Calculated properties

Calculations on CaCdO$_{2}$ (Pnma, no. 62) with MACE-MPA-0 (machine-learned potential) yield a formation energy of -2.06 eV per atom. With GGA-PBEsol, we obtain for Co$_{4}$NbRh (F$\bar{4}$3m, no. 216) an elastic constant C44 of 101.0 GPa, a largest spin moment on one atom of 1.397 μB, a Poisson's ratio (Hill average) of 0.320, a longitudinal speed of sound in a polycrystal of 6.099 km/s, a transverse speed of sound in a polycrystal of 3.139 km/s and an elastic Debye temperature of 457.6 K. Calculations on AgBrI$_{2}$K$_{2}$ (Immm, no. 71) (in the K$_{2}$NaI$_{2}$Br lattice) with HSE12 yield a theoretical smallest direct gap of 3.735 eV. With HSE, we obtain for CaGa3Ge (Cm) (remark: doubtful: it includes the strain energy of another functional's geometry) a formation energy of -0.29 eV per atom. With HSE06+D3(BJ), we obtain for 2H-tantalum disulfide (P6$_{3}$/mmc, no. 194) (under biaxial strain of -1.5% in the (0001) plane) a lowest optical phonon at the zone centre (negative if imaginary) of 35.93 cm⁻¹. Calculations on As$_{4}$B$_{2}$In$_{3}$Sb (R3m, no. 160) with r²SCAN yield a formation energy of 0.17 eV per atom. With GGA-PBEsol, we obtain for Ba$_{3}$Si$_{5}$ (P$\bar{6}$2m, no. 189) (in the Sr$_{3}$Si$_{5}$ lattice) (remark: doubtful) a resistivity from phonons at 300 K (in the basal plane) of 155.5 μΩ cm, a resistivity from phonons at 300 K (along c) of 170.7 μΩ cm, an electron-phonon coupling constant λ of 0.602 and an electrons' mean free path at 300 K of 2.825 nm. Calculations on Al$_{5}$As$_{2}$N$_{2}$P (R3m, no. 160) with GGA-PBEsol yield a lowest optical phonon at the zone centre (negative if imaginary) of 47.94 cm⁻¹.